Relaxed structures from a DFT study of Cu substituting for Al at the Σ5 (210)[001] symmetric tilt grain boundary in CsCl-type NiAl

They can include metastable forms and reference structures, such as a clean host or a free molecule. Learned potentials proposed many of the starting structures, and made any amorphous part.

A periodic cell (Al87CuNi88), relaxed in r2SCAN with the first 24 atoms held:
176
Lattice="5.7275 6.4036 0 -5.7275 6.4036 0 0 0 28.8485" pbc="T T T"
Al -2.148 4.396 0.746
Al 0.716 4.396 0.746
Al 3.58 4.396 0.746
Al 0.716 10.8 0.746
Ni -3.58 6.177 1.605
Ni -0.716 6.177 1.605
Ni 2.148 6.177 1.605
Ni 5.012 6.177 1.605
Al 0.716 1.721 1.888
Al -2.148 8.125 1.888
Al 0.716 8.125 1.888
Al 3.58 8.125 1.888
Ni -2.148 4.043 27.233
Ni 0.716 4.044 27.233
Ni 3.58 4.043 27.233
Ni 0.716 10.447 27.233
Al -0.716 2.226 28.099
Al -3.58 8.63 28.099
Al -0.716 8.63 28.099
Al 2.148 8.63 28.099
Ni -5.012 6.721 28.502
Ni -2.148 6.721 28.502
Ni 0.716 6.721 28.502
Ni 3.58 6.721 28.502
Ni -0.716 3.613 2.636
Ni 2.148 3.614 2.639
Ni -0.716 10.018 2.638
Ni 2.149 10.017 2.636
Al -2.148 5.54 3.391
Al 0.715 5.54 3.391
Al 3.58 5.54 3.391
Al 0.717 11.944 3.39
Ni -0.717 1.116 3.923
Ni -3.581 7.52 3.925
Ni -0.715 7.52 3.924
Ni 2.148 7.52 3.923
Al -2.148 2.995 4.581
Al 0.712 2.994 4.58
Al -2.148 9.397 4.58
Al 0.719 9.398 4.58
Ni -3.579 4.895 5.272
Ni -0.717 4.895 5.272
Ni 2.146 4.891 5.268
Ni -0.715 11.295 5.268
Al -5.014 6.834 5.876
Al -2.148 6.836 5.875
Al 0.716 6.834 5.876
Al 3.579 6.833 5.875
Ni -0.719 2.338 6.493
Ni -3.585 8.742 6.485
Ni -0.712 8.742 6.485
Ni 2.15 8.742 6.493
Al -2.149 4.273 7.179
Al 0.712 4.27 7.179
Al 3.579 4.268 7.176
Al 0.718 10.674 7.18
Ni -3.577 6.21 7.821
Ni -0.721 6.211 7.82
Ni 2.147 6.203 7.814
Ni 5.009 6.203 7.814
Al 0.707 1.727 8.433
Al -2.149 8.133 8.425
Al 0.722 8.13 8.433
Al 3.578 8.123 8.442
Ni -0.732 3.666 9.1
Ni 2.144 3.656 9.098
Ni -0.716 10.06 9.098
Ni 2.16 10.07 9.101
Al 0.709 5.557 9.741
Al 3.578 5.557 9.742
Al 0.719 11.961 9.741
Al -2.15 5.583 9.776
Ni -3.605 7.5 10.334
Ni -0.695 7.5 10.334
Ni -0.71 1.059 10.379
Ni 2.138 7.463 10.379
Al -2.15 2.975 10.981
Al 0.71 3.004 10.977
Al -2.15 9.387 10.976
Al 0.718 9.407 10.977
Ni -3.576 4.854 11.688
Ni -0.725 4.855 11.688
Ni 2.139 4.891 11.681
Ni -0.712 11.294 11.681
Cu -2.15 6.825 12.205
Al -4.959 6.818 12.296
Al 0.659 6.818 12.296
Al 3.577 6.822 12.306
Ni -0.693 2.317 12.813
Ni 2.121 8.721 12.813
Ni -3.566 8.76 12.815
Ni -0.734 8.761 12.815
Al -2.149 4.125 13.658
Al 0.711 4.167 13.675
Al 3.577 4.19 13.678
Al 0.717 10.57 13.676
Ni -3.52 6.065 14.063
Ni -0.78 6.066 14.063
Ni 2.119 6.091 14.067
Ni 5.036 6.091 14.066
Al -0.715 1.994 15.173
Al -3.577 8.405 15.166
Al -0.726 8.405 15.166
Al 2.139 8.398 15.173
Ni -4.996 6.615 16.015
Ni -2.151 6.63 16.033
Ni 0.693 6.615 16.015
Ni 3.576 6.613 16.015
Al -3.577 4.671 16.301
Al -0.726 4.67 16.3
Al 2.142 4.676 16.308
Al -0.717 11.08 16.308
Ni -2.152 2.777 17.055
Ni 0.715 2.783 17.056
Ni -2.152 9.191 17.069
Ni 0.708 9.187 17.056
Al -0.715 0.851 17.798
Al -3.584 7.263 17.813
Al -0.718 7.263 17.813
Al 2.14 7.254 17.798
Ni -2.15 5.278 18.343
Ni 0.708 5.279 18.339
Ni 3.577 5.281 18.344
Ni 0.719 11.682 18.339
Al -0.72 3.401 18.997
Al 2.143 3.406 19.002
Al -0.716 9.81 19.002
Al 2.147 9.805 18.997
Ni 0.711 1.505 19.684
Ni -2.15 7.912 19.688
Ni 0.716 7.909 19.684
Ni 3.577 7.904 19.678
Al -3.581 5.968 20.292
Al -0.719 5.968 20.292
Al 2.144 5.967 20.29
Al 5.011 5.967 20.29
Ni -2.15 4.061 20.908
Ni 0.711 4.062 20.908
Ni 3.578 4.064 20.908
Ni 0.717 10.466 20.908
Al -0.719 2.128 21.592
Al -3.583 8.533 21.594
Al -0.716 8.533 21.594
Al 2.148 8.531 21.592
Ni -5.014 6.594 22.23
Ni -2.149 6.597 22.229
Ni 0.715 6.594 22.23
Ni 3.578 6.593 22.229
Al -3.58 4.675 22.854
Al -0.718 4.675 22.855
Al 2.146 4.674 22.854
Al -0.716 11.078 22.854
Ni -2.149 2.738 23.512
Ni 0.714 2.738 23.513
Ni -2.149 9.142 23.512
Ni 0.716 9.142 23.513
Al -0.717 0.834 24.159
Al -3.58 7.238 24.159
Al -0.717 7.238 24.159
Al 2.147 7.237 24.159
Ni -2.148 5.325 24.794
Ni 0.715 5.324 24.793
Ni 3.579 5.323 24.794
Ni 0.716 11.727 24.793
Al -0.716 3.395 25.393
Al 2.147 3.394 25.393
Al -0.716 9.798 25.393
Al 2.148 9.798 25.393
Ni 0.716 1.506 26.104
Ni -2.148 7.909 26.104
Ni 0.716 7.91 26.104
Ni 3.58 7.91 26.104
Al -3.58 5.968 26.727
Al -0.716 5.968 26.727
Al 2.148 5.968 26.726
Al 5.012 5.967 26.726

A slab (Al87CuNi88), relaxed in r2SCAN with the first 24 atoms held:
176
Lattice="5.7275 6.4036 0 -5.7275 6.4036 0 0 0 40.62" pbc="T T F"
Ni -2.148 4.039 18.481
Ni 0.717 4.04 18.481
Ni 3.581 4.039 18.481
Ni 0.717 10.443 18.481
Al -0.716 2.218 19.343
Al -3.579 8.622 19.343
Al -0.715 8.622 19.343
Al 2.149 8.622 19.343
Ni -5.011 6.712 19.749
Ni -2.147 6.712 19.749
Ni 0.717 6.712 19.749
Ni 3.58 6.712 19.749
Al -2.148 4.391 20.841
Al 0.717 4.391 20.841
Al 3.581 4.391 20.841
Al 0.717 10.795 20.841
Ni -3.579 6.17 21.699
Ni -0.716 6.17 21.699
Ni 2.149 6.17 21.699
Ni 5.013 6.17 21.699
Al 0.717 1.718 21.979
Al -2.147 8.121 21.979
Al 0.717 8.121 21.979
Al 3.58 8.121 21.979
Al -0.72 1.96 6.512
Al -3.507 8.358 6.525
Al 2.067 8.359 6.526
Cu -0.72 8.473 6.58
Ni -5.005 6.615 7.2
Ni -2.134 6.581 7.225
Ni 0.694 6.58 7.224
Ni 3.564 6.615 7.199
Al -3.578 4.704 7.625
Al -0.72 4.671 7.609
Al 2.138 4.703 7.623
Al -0.72 11.078 7.601
Ni -2.163 2.795 8.293
Ni 0.723 2.794 8.293
Ni -2.186 9.231 8.363
Ni 0.746 9.231 8.363
Al -0.72 0.837 9.036
Al -3.587 7.238 9.046
Al 2.148 7.239 9.045
Al -0.719 7.276 9.011
Ni -2.137 5.296 9.627
Ni 0.699 5.296 9.627
Ni 3.576 5.292 9.623
Ni 0.712 11.696 9.624
Al -0.719 3.377 10.249
Al 2.131 3.392 10.267
Al -0.719 9.804 10.271
Al 2.158 9.795 10.266
Ni 0.708 1.464 10.949
Ni -2.149 7.886 10.925
Ni 0.711 7.886 10.925
Ni 3.582 7.867 10.948
Al -3.578 5.948 11.556
Al 2.142 5.948 11.556
Al 5.01 5.943 11.559
Al -0.718 5.955 11.555
Ni -2.144 4.033 12.175
Ni 0.708 4.033 12.176
Ni 3.574 4.028 12.189
Ni 0.719 10.432 12.188
Al -0.718 2.103 12.85
Al -3.582 8.506 12.844
Al -0.717 8.506 12.842
Al 2.147 8.506 12.844
Ni -5.01 6.572 13.495
Ni -2.148 6.576 13.494
Ni 0.714 6.576 13.494
Ni 3.576 6.572 13.495
Al -3.575 4.657 14.112
Al -0.717 4.659 14.112
Al 2.142 4.657 14.112
Al -0.717 11.06 14.114
Ni -2.148 2.726 14.762
Ni 0.715 2.727 14.762
Ni -2.149 9.13 14.759
Ni 0.717 9.129 14.758
Al -0.716 0.826 15.415
Al -3.58 7.23 15.415
Al -0.716 7.229 15.414
Al 2.147 7.23 15.415
Ni -2.147 5.316 16.044
Ni 0.715 5.316 16.044
Ni 3.579 5.317 16.039
Ni 0.717 11.721 16.038
Al -0.716 3.386 16.644
Al 2.148 3.386 16.643
Al -0.715 9.79 16.642
Al 2.148 9.789 16.643
Ni 0.716 1.501 17.355
Ni -2.147 7.905 17.352
Ni 0.716 7.904 17.352
Ni 3.58 7.904 17.355
Al -3.579 5.962 17.975
Al -0.716 5.962 17.976
Al 2.149 5.962 17.975
Al 5.012 5.962 17.974
Ni -0.715 3.609 22.73
Ni 2.149 3.609 22.73
Ni -0.715 10.013 22.73
Ni 2.149 10.013 22.73
Al -2.147 5.535 23.484
Al 0.717 5.535 23.483
Al 3.581 5.535 23.484
Al 0.717 11.938 23.484
Ni -0.716 1.115 24.012
Ni -3.579 7.518 24.012
Ni -0.716 7.518 24.012
Ni 2.148 7.518 24.012
Al -2.147 2.99 24.673
Al 0.716 2.99 24.673
Al -2.147 9.394 24.673
Al 0.716 9.394 24.673
Ni -3.58 4.888 25.365
Ni -0.716 4.888 25.365
Ni 2.148 4.888 25.364
Ni -0.716 11.292 25.365
Al -5.012 6.831 25.957
Al -2.148 6.831 25.957
Al 0.716 6.831 25.957
Al 3.579 6.831 25.957
Ni -0.716 2.334 26.586
Ni -3.58 8.737 26.586
Ni -0.716 8.737 26.586
Ni 2.148 8.737 26.587
Al -2.149 4.257 27.269
Al 0.715 4.257 27.269
Al 3.579 4.257 27.269
Al 0.715 10.66 27.269
Ni -3.581 6.194 27.888
Ni -0.717 6.195 27.888
Ni 2.147 6.195 27.888
Ni 5.01 6.194 27.888
Al 0.715 1.71 28.522
Al -2.149 8.113 28.522
Al 0.715 8.113 28.522
Al 3.579 8.113 28.522
Ni -0.717 3.62 29.192
Ni 2.146 3.62 29.192
Ni -0.718 10.023 29.192
Ni 2.146 10.023 29.192
Al -2.15 5.548 29.806
Al 0.714 5.548 29.806
Al 3.578 5.548 29.806
Al 0.714 11.951 29.806
Ni -0.718 1.062 30.435
Ni -3.582 7.465 30.435
Ni -0.718 7.465 30.435
Ni 2.146 7.465 30.435
Al -2.15 2.988 31.121
Al 0.714 2.988 31.121
Al -2.15 9.392 31.121
Al 0.714 9.392 31.121
Ni -3.582 4.915 31.705
Ni -0.719 4.915 31.704
Ni 2.145 4.915 31.704
Ni -0.719 11.318 31.705
Al -5.014 6.876 32.377
Al -2.15 6.876 32.377
Al 0.713 6.876 32.377
Al 3.577 6.876 32.377
Ni -0.718 2.389 32.995
Ni -3.582 8.792 32.995
Ni -0.719 8.792 32.995
Ni 2.146 8.792 32.995
Al -2.15 4.275 33.717
Al 0.714 4.275 33.717
Al 3.577 4.275 33.717
Al 0.713 10.678 33.717
Ni -3.582 6.188 34.119
Ni -0.719 6.188 34.119
Ni 2.145 6.188 34.119
Ni 5.009 6.188 34.12

A slab (Al87CuNi88), relaxed in r2SCAN with the first 24 atoms held:
176
Lattice="5.7275 6.4036 0 -5.7275 6.4036 0 0 0 40.62" pbc="T T F"
Ni -2.148 4.039 18.481
Ni 0.717 4.04 18.481
Ni 3.581 4.039 18.481
Ni 0.717 10.443 18.481
Al -0.716 2.218 19.343
Al -3.579 8.622 19.343
Al -0.715 8.622 19.343
Al 2.149 8.622 19.343
Ni -5.011 6.712 19.749
Ni -2.147 6.712 19.749
Ni 0.717 6.712 19.749
Ni 3.58 6.712 19.749
Al -2.148 4.391 20.841
Al 0.717 4.391 20.841
Al 3.581 4.391 20.841
Al 0.717 10.795 20.841
Ni -3.579 6.17 21.699
Ni -0.716 6.17 21.699
Ni 2.149 6.17 21.699
Ni 5.013 6.17 21.699
Al 0.717 1.718 21.979
Al -2.147 8.121 21.979
Al 0.717 8.121 21.979
Al 3.58 8.121 21.979
Al -0.719 1.946 6.502
Al -3.595 8.341 6.511
Al 2.157 8.341 6.511
Al -0.719 8.308 6.619
Ni -5.018 6.597 7.229
Ni -2.184 6.583 7.234
Ni 0.746 6.583 7.233
Ni 3.579 6.597 7.228
Al -3.586 4.683 7.617
Al -0.719 4.711 7.638
Al 2.147 4.683 7.617
Al -0.719 11.092 7.635
Ni -2.134 2.799 8.305
Ni 0.697 2.799 8.306
Ni -2.192 9.227 8.285
Ni 0.753 9.227 8.285
Al -0.719 0.834 9.054
Al -3.562 7.246 9.061
Al 2.124 7.247 9.061
Cu -0.719 7.284 9.084
Ni -2.152 5.276 9.616
Ni 0.714 5.277 9.616
Ni 3.577 5.277 9.633
Ni 0.714 11.679 9.633
Al -0.718 9.734 10.229
Al -0.718 3.377 10.265
Al 2.13 3.386 10.26
Al 2.161 9.789 10.26
Ni 0.71 1.459 10.956
Ni -2.186 7.886 10.979
Ni 0.749 7.886 10.979
Ni 3.581 7.863 10.955
Al -0.717 5.973 11.517
Al -3.582 5.937 11.559
Al 2.147 5.938 11.559
Al 5.01 5.931 11.557
Ni -2.138 4.04 12.178
Ni 0.703 4.04 12.178
Ni 3.581 4.016 12.168
Ni 0.71 10.42 12.168
Al -0.717 2.103 12.852
Al -3.588 8.508 12.854
Al -0.717 8.504 12.852
Al 2.154 8.508 12.853
Ni -5.015 6.568 13.496
Ni -2.146 6.57 13.492
Ni 0.713 6.571 13.492
Ni 3.581 6.569 13.496
Al -3.581 4.655 14.108
Al -0.717 4.66 14.109
Al 2.148 4.655 14.108
Al -0.717 11.054 14.108
Ni -2.146 2.729 14.765
Ni 0.714 2.729 14.765
Ni -2.15 9.129 14.763
Ni 0.718 9.129 14.763
Al -0.716 0.827 15.417
Al -3.581 7.229 15.415
Al -0.716 7.23 15.415
Al 2.149 7.229 15.415
Ni -2.149 5.318 16.037
Ni 0.717 5.318 16.037
Ni 3.581 5.316 16.037
Ni 0.715 11.72 16.037
Al -0.715 3.387 16.645
Al 2.148 3.387 16.645
Al -0.715 9.789 16.643
Al 2.148 9.79 16.645
Ni 0.717 1.501 17.355
Ni -2.148 7.903 17.354
Ni 0.717 7.903 17.354
Ni 3.58 7.904 17.355
Al -3.579 5.961 17.974
Al -0.715 5.961 17.974
Al 2.149 5.961 17.974
Al 5.012 5.962 17.974
Ni -0.715 3.609 22.73
Ni 2.149 3.609 22.73
Ni -0.714 10.013 22.73
Ni 2.149 10.013 22.73
Al -2.147 5.535 23.484
Al 0.717 5.535 23.484
Al 3.581 5.535 23.484
Al 0.717 11.938 23.484
Ni -0.716 1.115 24.012
Ni -3.579 7.519 24.012
Ni -0.716 7.519 24.012
Ni 2.148 7.518 24.012
Al -2.147 2.99 24.673
Al 0.716 2.99 24.673
Al -2.147 9.394 24.673
Al 0.716 9.393 24.673
Ni -3.58 4.888 25.365
Ni -0.716 4.888 25.365
Ni 2.148 4.888 25.365
Ni -0.716 11.292 25.365
Al -5.012 6.831 25.957
Al -2.148 6.831 25.957
Al 0.715 6.831 25.957
Al 3.579 6.831 25.957
Ni -0.716 2.334 26.586
Ni -3.58 8.737 26.586
Ni -0.716 8.737 26.586
Ni 2.148 8.737 26.586
Al -2.149 4.256 27.269
Al 0.715 4.256 27.269
Al 3.579 4.256 27.269
Al 0.715 10.66 27.269
Ni -3.581 6.194 27.888
Ni -0.717 6.194 27.888
Ni 2.147 6.194 27.888
Ni 5.011 6.194 27.888
Al 0.715 1.709 28.521
Al -2.149 8.113 28.521
Al 0.715 8.113 28.521
Al 3.579 8.113 28.521
Ni -0.717 3.619 29.191
Ni 2.146 3.619 29.191
Ni -0.718 10.022 29.191
Ni 2.146 10.022 29.191
Al -2.15 5.547 29.805
Al 0.714 5.547 29.805
Al 3.578 5.547 29.805
Al 0.714 11.95 29.805
Ni -0.718 1.061 30.434
Ni -3.582 7.464 30.434
Ni -0.718 7.464 30.434
Ni 2.146 7.465 30.434
Al -2.15 2.987 31.121
Al 0.714 2.987 31.121
Al -2.15 9.391 31.121
Al 0.714 9.391 31.121
Ni -3.582 4.914 31.704
Ni -0.719 4.914 31.704
Ni 2.145 4.913 31.704
Ni -0.719 11.317 31.704
Al -5.014 6.875 32.376
Al -2.15 6.875 32.376
Al 0.714 6.875 32.376
Al 3.577 6.875 32.376
Ni -0.718 2.387 32.995
Ni -3.582 8.791 32.995
Ni -0.718 8.791 32.995
Ni 2.146 8.791 32.995
Al -2.15 4.274 33.716
Al 0.714 4.274 33.716
Al 3.577 4.274 33.716
Al 0.713 10.677 33.716
Ni -3.582 6.186 34.118
Ni -0.718 6.187 34.118
Ni 2.146 6.187 34.118
Ni 5.009 6.186 34.118

A slab (Al87CuNi88), relaxed in r2SCAN with the first 24 atoms held:
176
Lattice="5.7275 6.4036 0 -5.7275 6.4036 0 0 0 40.62" pbc="T T F"
Ni -2.148 4.039 18.481
Ni 0.717 4.04 18.481
Ni 3.581 4.039 18.481
Ni 0.717 10.443 18.481
Al -0.716 2.218 19.343
Al -3.579 8.622 19.343
Al -0.715 8.622 19.343
Al 2.149 8.622 19.343
Ni -5.011 6.712 19.749
Ni -2.147 6.712 19.749
Ni 0.717 6.712 19.749
Ni 3.58 6.712 19.749
Al -2.148 4.391 20.841
Al 0.717 4.391 20.841
Al 3.581 4.391 20.841
Al 0.717 10.795 20.841
Ni -3.579 6.17 21.699
Ni -0.716 6.17 21.699
Ni 2.149 6.17 21.699
Ni 5.013 6.17 21.699
Al 0.717 1.718 21.979
Al -2.147 8.121 21.979
Al 0.717 8.121 21.979
Al 3.58 8.121 21.979
Al -0.719 1.964 6.503
Al -3.618 8.361 6.513
Al 2.179 8.361 6.514
Al -0.72 8.478 6.587
Ni -5.023 6.599 7.207
Ni -2.147 6.64 7.21
Ni 0.708 6.64 7.211
Ni 3.584 6.598 7.208
Al -3.613 4.704 7.62
Al -0.72 4.728 7.61
Al 2.174 4.704 7.621
Cu -0.719 11.009 7.65
Ni -2.128 2.839 8.306
Ni 0.688 2.839 8.305
Ni -2.233 9.181 8.345
Ni 0.795 9.18 8.345
Al -0.719 0.825 9.029
Al -3.604 7.246 9.042
Al 2.166 7.246 9.042
Al -0.719 7.256 9.047
Ni -2.154 5.302 9.625
Ni 0.716 5.302 9.626
Ni 3.574 5.291 9.633
Ni 0.717 11.694 9.632
Al -0.719 9.788 10.224
Al -0.718 3.392 10.263
Al 2.127 3.389 10.273
Al 2.164 9.792 10.273
Ni 0.697 1.464 10.949
Ni -2.16 7.877 10.936
Ni 0.722 7.877 10.936
Ni 3.594 7.867 10.948
Al -3.587 5.944 11.554
Al 2.151 5.944 11.554
Al 5.01 5.938 11.561
Al -0.718 5.952 11.556
Ni -2.145 4.032 12.187
Ni 0.709 4.033 12.187
Ni 3.582 4.022 12.171
Ni 0.71 10.425 12.171
Al -3.584 8.506 12.845
Al -0.717 8.503 12.838
Al 2.149 8.505 12.845
Al -0.717 2.104 12.854
Ni -5.013 6.572 13.497
Ni -2.152 6.575 13.493
Ni 0.718 6.574 13.493
Ni 3.58 6.573 13.497
Al -3.583 4.657 14.11
Al -0.717 4.661 14.115
Al 2.15 4.657 14.11
Al -0.717 11.057 14.109
Ni -2.15 2.73 14.762
Ni 0.718 2.73 14.763
Ni -2.147 9.129 14.756
Ni 0.715 9.129 14.756
Al -0.716 0.828 15.416
Al -3.58 7.231 15.416
Al -0.716 7.23 15.413
Al 2.148 7.231 15.415
Ni -2.149 5.317 16.041
Ni 0.718 5.317 16.041
Ni 3.581 5.317 16.038
Ni 0.715 11.721 16.038
Al -0.716 3.387 16.644
Al 2.15 3.386 16.643
Al -0.715 9.789 16.642
Al 2.146 9.79 16.643
Ni 0.717 1.502 17.354
Ni -2.146 7.903 17.354
Ni 0.715 7.903 17.354
Ni 3.579 7.905 17.354
Al -3.58 5.962 17.974
Al -0.716 5.961 17.975
Al 2.149 5.962 17.974
Al 5.012 5.962 17.974
Ni -0.715 3.609 22.73
Ni 2.149 3.609 22.73
Ni -0.715 10.013 22.73
Ni 2.149 10.013 22.73
Al -2.147 5.535 23.484
Al 0.717 5.535 23.484
Al 3.581 5.535 23.484
Al 0.717 11.938 23.484
Ni -0.716 1.115 24.011
Ni -3.579 7.518 24.012
Ni -0.716 7.518 24.012
Ni 2.148 7.518 24.012
Al -2.147 2.99 24.673
Al 0.716 2.99 24.673
Al -2.147 9.393 24.673
Al 0.716 9.393 24.673
Ni -3.58 4.888 25.365
Ni -0.716 4.888 25.365
Ni 2.148 4.888 25.365
Ni -0.716 11.292 25.365
Al -5.012 6.831 25.957
Al -2.148 6.831 25.957
Al 0.716 6.831 25.957
Al 3.579 6.831 25.957
Ni -0.716 2.334 26.586
Ni -3.58 8.737 26.586
Ni -0.716 8.737 26.586
Ni 2.148 8.737 26.586
Al -2.149 4.257 27.27
Al 0.715 4.256 27.27
Al 3.579 4.256 27.269
Al 0.715 10.66 27.27
Ni -3.581 6.194 27.888
Ni -0.717 6.194 27.888
Ni 2.147 6.194 27.888
Ni 5.01 6.194 27.888
Al 0.715 1.71 28.522
Al -2.149 8.113 28.522
Al 0.715 8.113 28.522
Al 3.579 8.113 28.522
Ni -0.717 3.62 29.192
Ni 2.146 3.619 29.192
Ni -0.718 10.023 29.192
Ni 2.146 10.023 29.192
Al -2.15 5.547 29.806
Al 0.714 5.547 29.806
Al 3.578 5.547 29.806
Al 0.714 11.951 29.806
Ni -0.718 1.062 30.435
Ni -3.581 7.465 30.435
Ni -0.718 7.465 30.435
Ni 2.146 7.465 30.435
Al -2.15 2.988 31.121
Al 0.714 2.988 31.122
Al -2.15 9.392 31.121
Al 0.714 9.392 31.122
Ni -3.582 4.914 31.705
Ni -0.719 4.914 31.704
Ni 2.145 4.914 31.704
Ni -0.719 11.318 31.705
Al -5.014 6.876 32.377
Al -2.15 6.876 32.377
Al 0.713 6.876 32.377
Al 3.577 6.876 32.377
Ni -0.718 2.388 32.995
Ni -3.582 8.792 32.995
Ni -0.718 8.792 32.995
Ni 2.146 8.792 32.995
Al -2.15 4.275 33.717
Al 0.714 4.275 33.717
Al 3.577 4.275 33.717
Al 0.714 10.678 33.717
Ni -3.582 6.188 34.119
Ni -0.719 6.188 34.119
Ni 2.145 6.188 34.119
Ni 5.009 6.188 34.119

A slab (Al87CuNi88), relaxed in r2SCAN with the first 24 atoms held:
176
Lattice="5.7275 6.4036 0 -5.7275 6.4036 0 0 0 40.62" pbc="T T F"
Ni -2.148 4.039 18.481
Ni 0.717 4.04 18.481
Ni 3.581 4.039 18.481
Ni 0.717 10.443 18.481
Al -0.716 2.218 19.343
Al -3.579 8.622 19.343
Al -0.715 8.622 19.343
Al 2.149 8.622 19.343
Ni -5.011 6.712 19.749
Ni -2.147 6.712 19.749
Ni 0.717 6.712 19.749
Ni 3.58 6.712 19.749
Al -2.148 4.391 20.841
Al 0.717 4.391 20.841
Al 3.581 4.391 20.841
Al 0.717 10.795 20.841
Ni -3.579 6.17 21.699
Ni -0.716 6.17 21.699
Ni 2.149 6.17 21.699
Ni 5.013 6.17 21.699
Al 0.717 1.718 21.979
Al -2.147 8.121 21.979
Al 0.717 8.121 21.979
Al 3.58 8.121 21.979
Al -0.721 1.966 6.499
Al -3.585 8.369 6.499
Al -0.722 8.37 6.499
Al 2.143 8.37 6.5
Ni -5.017 6.617 7.21
Ni -2.153 6.618 7.21
Ni 0.711 6.618 7.209
Ni 3.575 6.618 7.21
Al -3.585 4.708 7.62
Al -0.721 4.709 7.62
Al 2.143 4.709 7.62
Al -0.721 11.112 7.62
Ni -2.153 2.816 8.291
Ni 0.711 2.816 8.291
Ni -2.154 9.219 8.291
Ni 0.71 9.219 8.291
Al -0.72 0.849 9.042
Al -3.584 7.252 9.042
Al -0.721 7.252 9.042
Al 2.143 7.252 9.042
Ni -2.152 5.291 9.627
Ni 0.712 5.291 9.627
Ni 3.576 5.291 9.627
Ni 0.712 11.695 9.627
Al -0.719 3.386 10.252
Al 2.144 3.386 10.253
Al -0.719 9.789 10.252
Al 2.144 9.789 10.252
Ni 0.713 1.475 10.948
Ni -2.151 7.879 10.948
Ni 0.712 7.879 10.948
Ni 3.576 7.879 10.948
Al -3.582 5.947 11.554
Al -0.719 5.947 11.554
Al 2.145 5.947 11.554
Al 5.009 5.948 11.554
Ni -2.15 4.029 12.176
Ni 0.714 4.029 12.176
Ni 3.578 4.03 12.176
Ni 0.714 10.433 12.176
Al -0.718 2.105 12.847
Al -3.582 8.509 12.848
Al -0.718 8.509 12.847
Al 2.146 8.509 12.847
Ni -5.013 6.575 13.492
Ni -2.149 6.575 13.492
Ni 0.715 6.575 13.492
Ni 3.579 6.575 13.492
Al -3.581 4.658 14.109
Al -0.717 4.658 14.109
Al 2.147 4.658 14.109
Al -0.717 11.062 14.109
Ni -2.148 2.729 14.76
Ni 0.715 2.729 14.76
Ni -2.148 9.133 14.76
Ni 0.715 9.133 14.76
Al -0.716 0.828 15.415
Al -3.58 7.232 15.415
Al -0.716 7.232 15.414
Al 2.148 7.232 15.414
Ni -2.148 5.319 16.037
Ni 0.716 5.319 16.037
Ni 3.58 5.319 16.038
Ni 0.716 11.722 16.037
Al -0.716 3.388 16.643
Al 2.148 3.388 16.643
Al -0.716 9.791 16.643
Al 2.148 9.791 16.643
Ni 0.716 1.502 17.355
Ni -2.147 7.905 17.354
Ni 0.716 7.905 17.354
Ni 3.58 7.905 17.354
Al -3.579 5.962 17.973
Al -0.715 5.962 17.973
Al 2.148 5.962 17.973
Al 5.012 5.962 17.974
Ni -0.715 3.609 22.73
Ni 2.149 3.61 22.73
Ni -0.714 10.013 22.729
Ni 2.15 10.013 22.73
Al -2.147 5.535 23.485
Al 0.717 5.535 23.485
Al 3.581 5.535 23.485
Al 0.717 11.938 23.485
Ni -0.716 1.116 24.011
Ni -3.58 7.518 24.01
Ni -0.715 7.519 24.01
Ni 2.148 7.519 24.011
Al -2.147 2.991 24.674
Al 0.716 2.991 24.672
Al -2.148 9.395 24.671
Al 0.716 9.395 24.672
Ni -3.58 4.889 25.368
Ni -0.715 4.889 25.368
Ni 2.148 4.888 25.368
Ni -0.716 11.292 25.368
Al -5.012 6.832 25.957
Al -2.148 6.832 25.956
Al 0.715 6.832 25.957
Al 3.579 6.832 25.957
Ni -0.714 2.336 26.587
Ni -3.58 8.738 26.582
Ni -0.717 8.738 26.582
Ni 2.145 8.739 26.586
Al -2.149 4.256 27.271
Al 0.718 4.256 27.274
Al 3.579 4.257 27.273
Al 0.712 10.659 27.274
Ni -3.581 6.194 27.886
Ni -0.718 6.194 27.886
Ni 2.145 6.195 27.886
Ni 5.012 6.195 27.887
Al 0.718 1.711 28.52
Al -2.149 8.118 28.516
Al 0.711 8.115 28.52
Al 3.579 8.114 28.518
Ni -0.716 3.616 29.195
Ni 2.154 3.622 29.208
Ni -0.726 10.026 29.208
Ni 2.145 10.02 29.195
Al -2.15 5.543 29.808
Al 0.713 5.549 29.807
Al 3.578 5.551 29.803
Al 0.715 11.952 29.808
Ni -0.722 1.063 30.428
Ni -3.57 7.468 30.421
Ni -0.73 7.468 30.421
Ni 2.15 7.466 30.428
Al -2.15 2.984 31.129
Al 0.715 2.988 31.12
Al 0.712 9.392 31.12
Al -2.15 9.403 31.158
Ni -3.58 4.906 31.708
Ni -0.721 4.905 31.708
Ni 2.133 4.936 31.705
Ni -0.706 11.339 31.706
Al -4.993 6.887 32.349
Al 0.693 6.887 32.349
Al -2.15 6.87 32.383
Al 3.578 6.874 32.379
Ni -0.707 2.388 33.007
Ni -3.602 8.77 32.99
Ni -0.698 8.769 32.99
Ni 2.135 8.791 33.007
Cu 3.578 4.315 33.623
Al -2.15 4.27 33.715
Al 0.761 4.271 33.71
Al 0.666 10.675 33.709
Ni -3.599 6.17 34.114
Ni -0.701 6.17 34.114
Ni 2.089 6.247 34.08
Ni 5.068 6.248 34.081
